TASK on r2SCAN+rVV10 geometries run on Sb-substituted 2H-MoS2 (P63/mmc, 1% of S replaced, N_Sb = 3.7×10²⁰ cm⁻³), bulk layered material, ordered neutral dopants, lattice constants fixed at pristine r2SCAN+rVV10 values, SOC neglected (remark: not checked against measurements) finished: energy of the conduction valley at K relative to the valley between Γ and K (undoped host) = -0.072 eV, change on doping in the energy of the conduction valley at K relative to the valley between Γ and K = 0.024 eV